| Crystal | Symmetry | Functional | Atomic volume [Å3/atom] |
|---|---|---|---|
| Ca6SnO8 | Fm-3m | rigid-ion Morse (force field) | 14.4 |